Relaxed structures from a DFT study of an O vacancy near the interface of amorphous SiO2 on β-Ga2O3(-201)

They can include metastable forms and reference structures, such as a clean host or a free molecule. Learned potentials proposed many of the starting structures, and made any amorphous part.

A reaction's end (Ga60H2O155Si33, charge +2), relaxed in r2SCAN:
250
Lattice="10.5862 0 0 0.3246 10.5813 0 0 0 27.0751" pbc="T T T"
Ga 4.085 6.835 0.313
Ga 7.982 0.593 0.372
Ga 10.254 2.885 0.645
Ga 1.747 4.761 0.698
O 9.773 1.1 0.844
O 3.5 5.167 0.87
O 5.809 7.169 0.923
O 8.043 9.394 0.909
O 1.413 3.028 1.143
O 8.961 6.519 1.058
O 2.066 0.328 1.237
Ga 6.368 8.836 1.318
O 10.742 8.888 1.274
O 6.943 1.628 1.444
O 3.028 7.994 1.414
O 4.109 2.38 1.505
O 6.288 4.474 1.49
O 5.131 10.109 1.548
O 9.074 3.837 1.622
O 0.837 5.955 1.741
Ga 4.545 4.092 2.234
Ga 0.139 0.078 2.282
Ga 7.434 3.23 2.326
Ga 6.575 6.106 2.349
Ga 9.026 8.46 2.286
Ga 5.31 1.211 2.356
Ga 2.464 2.093 2.422
Ga 1.472 7.54 2.444
Ga 3.514 9.608 2.424
Ga 9.688 5.451 2.545
O 7.19 8 2.997
O 0.776 1.515 3.34
O 1.694 9.308 3.35
O 9.518 10.05 3.293
O 2.969 3.676 3.434
O 5.076 5.676 3.424
O 10.029 7.284 3.441
O 3.474 0.74 3.484
O 5.776 2.87 3.486
O 7.951 5.318 3.478
O 6.342 0.11 3.688
O 8.507 2.285 3.714
O 4.511 8.55 3.721
O 10.688 4.391 3.802
O 2.295 6.552 3.848
Ga 8.021 0.6 4.185
Ga 10.217 2.677 4.213
Ga 1.829 4.82 4.247
Ga 4.033 6.872 4.278
Ga 6.18 9.041 4.268
Ga 1.544 9.408 5.229
Ga 3.407 0.931 5.318
Ga 5.589 3.069 5.285
Ga 7.776 5.2 5.307
Ga 9.939 7.301 5.299
O 5.078 1.407 5.93
O 7.267 3.546 5.932
O 1.013 7.778 5.924
O 3.201 9.843 5.902
O 9.442 5.654 5.969
O 0.063 0.013 6.066
O 7.882 0.694 6.09
O 2.256 2.142 6.106
O 10.083 2.786 6.109
O 4.436 4.243 6.117
O 1.669 4.916 6.135
O 6.599 6.388 6.084
O 3.864 7.024 6.14
O 8.738 8.483 6.059
O 6.02 9.15 6.114
Ga 6.092 0.348 7.14
Ga 0.703 1.556 7.089
Ga 8.301 2.428 7.096
Ga 2.893 3.661 7.131
Ga 10.512 4.533 7.123
Ga 5.05 5.775 7.114
Ga 2.085 6.653 7.1
Ga 7.204 7.904 7.12
Ga 4.251 8.79 7.126
Ga 9.394 10.025 7.05
O 9.482 1.178 8.145
O 5.472 7.545 8.146
O 7.606 9.657 8.131
O 6.778 1.851 8.235
O 1.094 3.309 8.187
O 8.967 3.908 8.214
O 3.269 5.411 8.152
O 0.532 6.072 8.2
O 2.716 8.174 8.152
O 4.865 10.336 8.174
O 10.387 8.969 8.337
O 1.698 0.516 8.362
O 3.9 2.62 8.426
O 6.07 4.72 8.377
O 8.214 6.829 8.418
Ga 1.535 9.394 8.784
Ga 7.774 5.106 8.869
Ga 9.931 7.278 8.859
Ga 3.384 0.943 8.996
Ga 5.585 3.05 8.984
Ga 9.336 1.281 9.973
Ga 0.925 3.432 10.043
Ga 3.09 5.539 9.99
Ga 5.294 7.655 9.982
Ga 7.382 9.824 9.956
O 4.787 5.976 10.529
O 9.101 10.196 10.546
O 0.376 1.787 10.642
O 6.994 8.129 10.602
O 1.405 9.441 10.643
O 2.589 3.902 10.662
O 3.158 1.159 10.829
O 7.652 5.107 10.786
O 1.975 6.787 10.798
O 9.745 7.402 10.775
O 4.273 8.917 10.778
O 5.963 0.335 10.903
O 5.579 3.219 10.864
O 10.314 4.588 10.97
O 8.279 2.196 11.343
Ga 7.909 6.834 11.528
Ga 10.375 9.162 11.502
Ga 2.731 8.375 11.707
Ga 5.682 4.893 11.844
Ga 0.458 6.18 11.752
Ga 1.499 0.723 11.918
Ga 6.406 1.825 11.99
Ga 3.536 2.804 12.023
Ga 8.756 4.009 11.968
Ga 4.656 10.474 12.031
H 8.455 9.283 12.359
O 10.378 0.105 12.632
O 6.357 6.46 12.656
O 2.915 9.996 12.702
O 4.77 1.606 12.852
O 4.173 4.411 12.889
O 0.583 7.905 12.852
H 8.686 8.773 12.859
Ga 9.131 1.326 13.049
O 1.931 2.297 12.966
O 1.397 5.161 13.042
O 8.974 6.135 12.956
O 3.616 7.287 12.996
O 7.012 3.762 13.168
O 9.687 3.06 13.367
O 7.468 0.695 13.482
O 5.579 9.482 13.476
Ga 3.077 5.692 13.631
Ga 5.341 7.66 13.637
Ga 0.844 3.529 13.763
O 7.507 8.022 14.418
Ga 7.079 9.858 14.427
Si 8.452 6.684 14.455
Si 0.585 7.932 14.495
Si 7.008 3.972 14.822
O 0.958 9.426 14.927
O 1.673 6.866 15.036
O 9.802 7.31 15.123
O 7.81 5.365 15.163
O 4.901 7.15 15.331
O 9.435 0.587 15.5
O 7.679 2.634 15.488
O 5.527 4.052 15.486
O 0.736 4.196 15.464
O 3.142 5.181 15.658
Si 1.502 5.506 15.959
Si 0.602 10.506 16.065
Si 8.164 1.307 16.237
O 1.272 1.177 16.28
O 6.984 0.079 16.362
O 3.3 2.822 16.404
Si 4.212 4.143 16.406
Si 4.872 7.965 16.685
O 3.989 9.353 16.718
O 6.441 8.381 17.002
Si 2.212 2.037 17.307
O 0.947 5.972 17.364
O 0.518 9.612 17.392
O 8.641 1.6 17.718
Si 6.854 9.698 17.817
O 4.511 4.599 17.929
O 4.27 7.149 17.951
O 8.051 4.152 18.113
O 3.15 1.065 18.167
Si 3.895 10.109 18.173
O 1.356 2.943 18.337
O 5.503 10.156 18.611
O 9.133 6.428 18.688
Si 8.333 2.733 18.833
Si 4.874 5.929 18.824
O 6.475 6.161 18.834
Si 10.755 6.289 18.756
O 8.125 9.567 18.793
Si 1.046 9.232 18.888
O 2.655 9.439 19.007
Si 7.894 5.455 19.086
O 0.76 7.691 19.253
O 6.948 2.285 19.549
O 9.679 2.8 19.715
Si 0.586 3.435 19.702
O 0.519 5.051 19.711
O 10.614 10.135 19.788
Si 9.046 9.832 20.154
O 4.26 5.937 20.31
O 7.909 4.904 20.603
O 8.071 0.483 20.933
Si 6.87 1.552 21.012
O 1.297 3.039 21.07
O 5.447 0.822 21.246
O 9.081 8.604 21.208
O 3.262 10.244 21.691
Si 4.353 5.578 21.917
Si 7.272 4.321 21.994
Si 4.08 0.785 22.129
O 3.492 2.269 22.08
O 7.282 2.697 22.072
O 5.71 4.715 22.086
Si 2.294 3.31 22.315
O 2.996 4.766 22.286
O 0.825 8.794 22.503
Si 9.759 8.682 22.703
Si 2.116 9.76 22.806
O 4.468 6.844 22.918
O 8.225 4.911 23.143
O 1.165 0.577 23.287
O 9.216 10.031 23.444
O 9.228 7.367 23.487
O 4.479 0.51 23.669
O 1.469 3.076 23.714
O 3.012 9.17 24.011
Si 8.224 6.223 24.096
O 6.681 6.608 24.254
Si 0.906 1.707 24.392
Si 5.178 7.168 24.376
O 5.489 8.754 24.609
Si 4.357 9.878 24.627
O 9.911 1.587 24.737
Si 8.971 0.232 24.866
O 8.718 5.82 25.566
O 4.242 6.682 25.588
O 7.662 0.709 25.658
O 1.651 1.414 25.819
O 9.909 9.662 25.86
O 4.061 10.447 26.118
O 0.233 7.211 26.329
O 1.784 9.365 26.352
Si 2.244 0.159 26.673
O 10.685 4.623 26.728
Si 0.348 8.771 26.689
Si 9.763 6.033 26.752

A reaction's end (Ga60H2O155Si33, charge +2), relaxed in r2SCAN:
250
Lattice="10.5862 0 0 0.3246 10.5813 0 0 0 27.0751" pbc="T T T"
Ga 4.089 6.82 0.287
Ga 7.989 0.589 0.362
Ga 10.254 2.886 0.629
Ga 1.751 4.755 0.686
O 9.772 1.105 0.85
O 3.502 5.16 0.863
O 5.809 7.16 0.902
O 8.046 9.389 0.892
O 1.407 3.029 1.146
O 8.972 6.538 1.062
O 2.064 0.329 1.226
Ga 6.37 8.828 1.28
O 10.761 8.881 1.268
O 6.942 1.625 1.424
O 3.028 7.982 1.389
O 4.105 2.376 1.484
O 6.287 4.473 1.472
O 5.133 10.098 1.528
O 9.071 3.845 1.596
O 0.835 5.949 1.726
Ga 4.547 4.084 2.217
Ga 0.138 0.072 2.274
Ga 5.309 1.205 2.329
Ga 7.434 3.228 2.302
Ga 6.572 6.103 2.334
Ga 9.029 8.439 2.257
Ga 2.462 2.085 2.406
Ga 1.472 7.535 2.424
Ga 3.51 9.6 2.397
Ga 9.689 5.444 2.537
O 7.188 7.989 2.972
O 0.78 1.502 3.338
O 1.694 9.299 3.334
O 9.515 10.034 3.274
O 2.971 3.663 3.428
O 5.077 5.669 3.413
O 10.029 7.272 3.429
O 3.472 0.732 3.458
O 5.774 2.868 3.46
O 7.949 5.308 3.462
O 6.339 0.11 3.663
O 8.509 2.278 3.69
O 4.5 8.543 3.696
O 10.683 4.382 3.793
O 2.289 6.54 3.829
Ga 8.021 0.592 4.156
Ga 10.217 2.664 4.204
Ga 1.827 4.809 4.233
Ga 6.173 9.038 4.223
Ga 4.025 6.866 4.254
Ga 1.526 9.4 5.209
Ga 3.378 0.932 5.285
Ga 5.573 3.065 5.255
Ga 7.771 5.176 5.286
Ga 9.937 7.285 5.28
O 5.053 1.403 5.887
O 7.251 3.528 5.911
O 1.007 7.768 5.906
O 3.184 9.841 5.869
O 0.045 0.007 6.038
O 9.424 5.65 5.965
O 8.739 8.465 6.043
O 7.873 0.677 6.062
O 2.229 2.126 6.097
O 10.069 2.776 6.096
O 4.412 4.232 6.088
O 1.652 4.909 6.122
O 6.594 6.362 6.069
O 3.85 7.018 6.119
O 6.013 9.136 6.069
Ga 9.398 10.015 7.03
Ga 6.077 0.336 7.066
Ga 0.677 1.537 7.091
Ga 8.29 2.412 7.081
Ga 2.869 3.65 7.113
Ga 10.497 4.519 7.108
Ga 5.033 5.752 7.078
Ga 2.064 6.649 7.091
Ga 7.2 7.887 7.071
Ga 4.223 8.787 7.073
O 9.471 1.172 8.137
O 3.247 5.406 8.133
O 5.465 7.54 8.089
O 2.702 8.169 8.146
O 7.597 9.631 8.073
O 4.861 10.319 8.123
O 6.751 1.823 8.189
O 1.078 3.298 8.175
O 8.944 3.914 8.178
O 0.504 6.065 8.187
O 1.679 0.477 8.348
O 10.381 8.95 8.318
O 3.883 2.602 8.389
O 6.044 4.703 8.351
O 8.151 6.86 8.471
Ga 7.747 5.097 8.841
Ga 9.904 7.271 8.847
Ga 1.513 9.37 8.844
Ga 3.368 0.922 8.944
Ga 5.569 3.024 8.957
Ga 7.392 9.943 9.843
Ga 5.125 7.663 9.861
Ga 9.322 1.314 9.991
Ga 0.921 3.413 10.035
Ga 3.043 5.528 9.973
O 4.746 5.995 10.489
O 9.081 10.211 10.5
O 0.387 1.769 10.627
O 2.583 3.889 10.644
O 4.141 8.937 10.645
O 7.63 5.104 10.749
O 6.856 8.229 10.694
O 1.307 9.433 10.699
O 5.941 0.399 10.777
O 3.142 1.149 10.78
O 5.505 3.226 10.832
O 1.938 6.781 10.788
O 9.686 7.377 10.765
O 10.31 4.566 10.966
O 8.182 2.312 11.113
Ga 7.957 6.78 11.514
H 6.402 8.62 11.541
Ga 10.247 9.193 11.601
Ga 2.675 8.374 11.729
Ga 5.672 4.893 11.773
Ga 0.427 6.171 11.757
Ga 1.479 0.719 11.911
Ga 6.46 1.847 11.946
Ga 8.756 3.919 11.916
Ga 4.626 10.506 11.892
Ga 3.569 2.795 11.99
O 6.378 6.42 12.601
H 8.744 8.867 12.565
O 10.382 0.141 12.681
O 2.952 10.002 12.687
O 4.801 1.562 12.787
O 5.847 9.231 12.845
O 1.957 2.296 12.944
O 4.188 4.412 12.86
O 9.012 6.057 12.94
O 0.611 7.901 12.855
O 1.407 5.164 13.024
O 3.647 7.281 12.975
O 7.018 3.689 13.141
O 7.502 0.715 13.375
O 9.709 3.015 13.357
Ga 9.242 1.252 13.517
Ga 7.554 9.501 13.489
Ga 3.086 5.686 13.605
Ga 0.869 3.534 13.739
Ga 5.379 7.602 13.663
Si 8.461 6.6 14.43
O 7.434 7.886 14.421
Si 0.569 7.923 14.499
Si 7.001 3.905 14.797
O 1.669 6.878 15.04
O 0.898 9.424 14.961
O 7.822 5.286 15.135
O 9.778 7.293 15.094
O 0.756 4.206 15.441
O 4.875 7.291 15.356
O 9.357 0.582 15.482
O 7.677 2.581 15.479
O 5.522 4.027 15.462
O 3.164 5.197 15.626
Si 1.521 5.512 15.954
Si 0.568 10.511 16.102
O 1.226 1.193 16.281
Si 8.127 1.332 16.389
O 3.272 2.838 16.392
Si 4.212 4.141 16.392
Si 4.896 8.072 16.737
O 6.945 0.332 16.831
O 3.954 9.418 16.795
O 6.436 8.5 17.09
Si 2.186 2.061 17.307
O 0.969 5.966 17.365
O 0.449 9.656 17.438
O 8.962 1.755 17.677
O 4.51 4.618 17.907
O 4.281 7.178 17.952
Si 6.811 9.794 17.98
O 3.11 1.109 18.196
O 8.1 4.153 18.155
O 1.34 2.993 18.323
Si 3.857 10.151 18.259
O 9.159 6.436 18.679
Si 4.889 5.95 18.805
O 6.492 6.158 18.79
Si 10.778 6.303 18.757
O 5.417 10.141 18.783
Si 8.474 2.749 18.86
Si 0.999 9.268 18.934
O 8.053 9.541 18.985
Si 7.913 5.478 19.085
O 2.594 9.5 19.069
O 0.759 7.713 19.249
O 7.107 2.174 19.515
Si 0.655 3.482 19.733
O 0.574 5.096 19.74
O 9.747 2.86 19.835
O 10.575 10.144 19.855
O 4.3 5.941 20.306
Si 9.025 9.811 20.275
O 7.915 4.974 20.616
Si 6.934 1.562 21.027
O 8.089 0.45 21.108
O 1.434 3.067 21.054
O 5.472 0.909 21.23
O 9.126 8.556 21.291
O 3.308 10.305 21.713
Si 4.39 5.62 21.922
O 7.319 2.749 22.043
Si 7.3 4.367 22
O 5.739 4.753 22.119
Si 4.144 0.825 22.16
O 3.555 2.309 22.22
O 3.036 4.816 22.322
Si 2.35 3.353 22.355
O 0.893 8.802 22.534
Si 9.833 8.661 22.761
Si 2.167 9.796 22.819
O 4.514 6.901 22.909
O 8.266 4.93 23.152
O 1.191 0.601 23.305
O 9.282 10.013 23.484
O 9.318 7.354 23.567
O 4.607 0.478 23.668
O 1.461 3.117 23.718
O 3.073 9.206 24.017
Si 8.262 6.229 24.118
O 6.723 6.642 24.239
Si 0.913 1.741 24.392
Si 5.211 7.175 24.385
Si 4.414 9.899 24.649
O 9.918 1.614 24.739
O 5.514 8.746 24.717
Si 8.996 0.248 24.879
O 7.672 0.719 25.649
O 8.707 5.807 25.599
O 4.265 6.632 25.567
O 1.645 1.444 25.827
O 9.928 9.7 25.902
O 4.075 10.509 26.115
O 0.239 7.221 26.319
O 1.808 9.374 26.334
Si 2.25 0.181 26.66
O 10.697 4.628 26.716
Si 0.373 8.778 26.685
Si 9.777 6.04 26.757

A reaction's end (Ga60H2O155Si33, charge +2), relaxed in r2SCAN:
250
Lattice="10.5862 0 0 0.3246 10.5813 0 0 0 27.0751" pbc="T T T"
Ga 4.085 6.837 0.312
Ga 7.982 0.594 0.372
Ga 10.254 2.885 0.645
Ga 1.747 4.761 0.697
O 9.773 1.1 0.844
O 3.5 5.168 0.867
O 5.809 7.17 0.923
O 8.043 9.395 0.909
O 1.414 3.028 1.14
O 8.96 6.519 1.058
O 2.067 0.327 1.236
Ga 6.369 8.837 1.319
O 10.742 8.887 1.274
O 6.943 1.628 1.444
O 3.028 7.994 1.414
O 4.109 2.381 1.504
O 6.288 4.474 1.489
O 5.131 10.11 1.549
O 9.074 3.837 1.622
O 0.837 5.954 1.741
Ga 4.545 4.093 2.232
Ga 0.139 0.078 2.282
Ga 7.434 3.23 2.326
Ga 6.575 6.107 2.349
Ga 9.026 8.461 2.286
Ga 5.31 1.212 2.356
Ga 2.463 2.093 2.42
Ga 1.472 7.541 2.444
Ga 3.513 9.608 2.425
Ga 9.687 5.451 2.545
O 7.19 8.001 2.997
O 0.776 1.516 3.338
O 1.694 9.309 3.349
O 9.517 10.051 3.293
O 2.968 3.677 3.431
O 5.075 5.677 3.422
O 10.028 7.284 3.441
O 3.473 0.741 3.484
O 5.775 2.87 3.486
O 7.95 5.318 3.478
O 6.341 0.11 3.689
O 8.506 2.285 3.714
O 4.51 8.551 3.721
O 10.687 4.392 3.802
O 2.294 6.553 3.848
Ga 8.021 0.6 4.185
Ga 10.217 2.677 4.213
Ga 1.829 4.821 4.247
Ga 4.033 6.873 4.278
Ga 6.18 9.042 4.269
Ga 1.544 9.409 5.229
Ga 3.406 0.931 5.318
Ga 5.589 3.07 5.285
Ga 7.775 5.2 5.307
Ga 9.938 7.302 5.299
O 5.078 1.408 5.93
O 7.267 3.547 5.932
O 1.012 7.779 5.924
O 3.201 9.844 5.902
O 9.441 5.655 5.969
O 0.062 0.013 6.066
O 7.882 0.694 6.09
O 2.255 2.142 6.105
O 10.083 2.786 6.109
O 4.436 4.244 6.116
O 1.669 4.917 6.135
O 6.598 6.388 6.084
O 3.864 7.025 6.14
O 8.737 8.484 6.059
O 6.019 9.15 6.114
Ga 6.092 0.348 7.139
Ga 0.702 1.556 7.089
Ga 8.301 2.428 7.096
Ga 2.892 3.662 7.131
Ga 10.511 4.533 7.123
Ga 5.05 5.776 7.114
Ga 2.085 6.653 7.1
Ga 7.204 7.904 7.12
Ga 4.25 8.79 7.125
Ga 9.394 10.025 7.05
O 9.482 1.178 8.145
O 5.472 7.545 8.146
O 7.605 9.657 8.131
O 6.777 1.851 8.235
O 1.093 3.309 8.186
O 8.966 3.908 8.214
O 3.268 5.411 8.151
O 0.531 6.072 8.199
O 2.715 8.174 8.151
O 4.864 10.336 8.173
O 10.386 8.969 8.337
O 1.698 0.516 8.361
O 3.899 2.62 8.425
O 6.069 4.72 8.376
O 8.213 6.829 8.418
Ga 1.534 9.394 8.784
Ga 7.773 5.106 8.868
Ga 9.931 7.279 8.859
Ga 3.383 0.943 8.996
Ga 5.585 3.05 8.984
Ga 9.336 1.281 9.973
Ga 0.925 3.432 10.043
Ga 3.089 5.54 9.99
Ga 5.294 7.656 9.983
Ga 7.381 9.825 9.956
O 4.787 5.977 10.529
O 9.1 10.196 10.547
O 0.376 1.787 10.641
O 6.993 8.13 10.603
O 1.405 9.442 10.642
O 2.589 3.902 10.661
O 3.158 1.16 10.829
O 7.652 5.107 10.785
O 1.974 6.787 10.798
O 9.744 7.403 10.775
O 4.273 8.918 10.777
O 5.962 0.336 10.902
O 5.579 3.219 10.863
O 10.313 4.589 10.969
O 8.279 2.195 11.343
Ga 7.908 6.835 11.528
Ga 10.374 9.163 11.502
Ga 2.73 8.376 11.707
Ga 5.682 4.894 11.843
Ga 0.457 6.18 11.752
Ga 1.498 0.724 11.917
Ga 6.406 1.825 11.989
Ga 3.536 2.804 12.023
Ga 8.756 4.008 11.966
Ga 4.655 10.475 12.03
H 8.455 9.278 12.357
O 10.377 0.106 12.632
O 6.357 6.46 12.655
O 2.915 9.997 12.701
O 4.77 1.607 12.852
O 4.173 4.412 12.889
O 0.582 7.906 12.851
H 8.691 8.77 12.856
O 1.931 2.297 12.965
O 1.397 5.162 13.041
O 8.974 6.138 12.954
O 3.616 7.288 12.995
Ga 9.13 1.326 13.052
O 7.012 3.762 13.167
O 9.686 3.061 13.367
O 7.467 0.693 13.482
O 5.579 9.482 13.475
Ga 3.077 5.693 13.631
Ga 5.342 7.661 13.637
Ga 0.844 3.53 13.762
O 7.505 8.023 14.419
Ga 7.078 9.858 14.427
Si 8.451 6.685 14.455
Si 0.585 7.933 14.495
Si 7.008 3.973 14.821
O 0.958 9.426 14.927
O 1.673 6.866 15.034
O 9.802 7.313 15.123
O 7.811 5.365 15.162
O 4.9 7.152 15.331
O 9.435 0.588 15.498
O 7.679 2.635 15.486
O 5.528 4.053 15.485
O 0.736 4.197 15.463
O 3.142 5.181 15.657
Si 1.502 5.507 15.958
Si 0.602 10.508 16.064
Si 8.164 1.308 16.237
O 1.272 1.179 16.277
O 6.985 0.08 16.362
O 3.302 2.821 16.404
Si 4.212 4.144 16.405
Si 4.871 7.966 16.684
O 3.987 9.354 16.719
O 6.439 8.383 17.002
Si 2.212 2.038 17.306
O 0.947 5.974 17.362
O 0.52 9.616 17.392
O 8.642 1.601 17.717
Si 6.854 9.7 17.817
O 4.51 4.599 17.928
O 4.269 7.15 17.949
O 8.049 4.151 18.112
O 3.147 1.065 18.168
Si 3.894 10.11 18.174
O 1.355 2.945 18.335
O 5.502 10.159 18.611
O 9.132 6.428 18.685
Si 8.333 2.733 18.832
Si 4.873 5.929 18.823
O 6.475 6.161 18.832
Si 10.754 6.29 18.754
O 8.124 9.569 18.794
Si 1.046 9.233 18.889
O 2.655 9.439 19.008
Si 7.893 5.456 19.084
O 0.758 7.692 19.252
O 6.949 2.283 19.549
O 9.679 2.801 19.714
Si 0.586 3.436 19.7
O 0.518 5.053 19.709
O 10.614 10.136 19.788
Si 9.047 9.833 20.155
O 4.259 5.937 20.308
O 7.91 4.904 20.602
O 8.073 0.484 20.936
Si 6.872 1.552 21.013
O 1.297 3.041 21.068
O 5.451 0.819 21.25
O 9.082 8.604 21.209
O 3.265 10.242 21.691
Si 4.354 5.579 21.915
Si 7.272 4.322 21.993
Si 4.081 0.786 22.129
O 3.493 2.271 22.071
O 7.283 2.699 22.071
O 5.711 4.716 22.084
Si 2.296 3.311 22.312
O 2.997 4.767 22.285
O 0.827 8.793 22.501
Si 9.762 8.682 22.702
Si 2.118 9.76 22.804
O 4.469 6.846 22.915
O 8.226 4.913 23.141
O 1.165 0.578 23.283
O 9.22 10.032 23.445
O 9.23 7.367 23.487
O 4.471 0.519 23.672
O 1.473 3.074 23.712
O 3.012 9.171 24.011
Si 8.225 6.224 24.095
O 6.683 6.611 24.251
Si 0.911 1.705 24.39
Si 5.179 7.173 24.371
O 5.494 8.76 24.596
Si 4.357 9.88 24.625
O 9.916 1.587 24.739
Si 8.974 0.233 24.866
O 8.716 5.821 25.565
O 4.245 6.693 25.587
O 7.665 0.711 25.657
O 1.658 1.411 25.815
O 9.909 9.662 25.861
O 4.064 10.439 26.12
O 0.232 7.211 26.329
O 1.785 9.364 26.352
Si 2.247 0.156 26.673
O 10.683 4.623 26.727
Si 0.348 8.77 26.689
Si 9.761 6.033 26.752
